Calculated properties

| crystal | symmetry | theory | α_a (300 K) [10⁻⁶/K] | linear thermal expansion coefficient α_b at 300 K [10⁻⁶/K] | lattice thermal expansion coefficient (1/c)(dc/dT) at 300 K [10⁻⁶/K] |
|---|---|---|---|---|---|
| YNi5 | P6/mmm | r²SCAN | 12.3 | 12.3 | 7.4 |